First-principles data

| compound | space group | system | functional | result |
|---|---|---|---|---|
| MgO | - | boron–boron complex (B_Mg–B_Mg), charge -1, C2v symmetry, local vibrational mode: the highest of 5, shared by the defect's B and B | DFT-r2SCAN | fraction of the mode's kinetic energy on one of the two B atoms of the defect 0.47; fraction of the mode's kinetic energy on the other of the two defect B atoms 0.47; kinetic energy distribution (KED) fraction for the more strongly contributing of 2 O atoms located 1.45 Å from the defect B 0.02; proportion of the vibrational mode's kinetic energy carried by an O neighbour 1.45 Å away from the B of the defect (lesser share of 2 such neighbours) 0.02; angle between ⟨110⟩ and the displacement of one of the two B atoms in the defect 5 degrees |
| GaP | - | hydrogen–sulfur complex (H_i–S_P), charge 0, C3v symmetry, local vibrational mode: the 3rd highest of 3 found about its light atoms, 2-fold degenerate, in a phonon gap | DFT-r2SCAN | fractional contribution of the defect's sulfur atom to the kinetic energy of the mode 0.76; kinetic energy fraction of the mode localised on the largest contributor of the 3 Ga neighbours at 2.37 Å from the defect S 0.05; squared amplitude of the normalized mass-weighted eigenvector on a Ga atom 2.37 Å from the defect S, 2nd largest of 3 such values 0.05; 3rd highest kinetic energy distribution (KED) fraction among the 3 gallium atoms 2.37 Å from the defect's sulfur 0.05 |
| 2H-Se2W | - | molybdenum–chlorine complex (Mo_W–Cl_Se), 2H polytype, at the measured lattice, charge +1, Cs symmetry, local vibrational mode: the only one | DFT-r2SCAN | kinetic energy fraction of the mode localized on a Mo neighbor at 2.47 Å from the defect Cl 0.44; fractional contribution of the defect's chlorine atom to the kinetic energy of the mode 0.19 |
| wurtzite GaN | P63mc | P on N's site next to a vacancy of Ga, charge -3, Cs symmetry, local vibrational mode: the highest of 3, in a phonon gap | DFT-r2SCAN | fractional contribution of the defect's phosphorus atom to the kinetic energy of the mode 0.72; kinetic energy fraction of the mode localized on a Ga neighbor at 2.23 Å from the defect P 0.12; kinetic energy fraction of the mode localized on a Ga neighbor at 2.25 Å from the defect P 0.09; tilt of the defect P atom's oscillation direction away from the c-axis 34 degrees |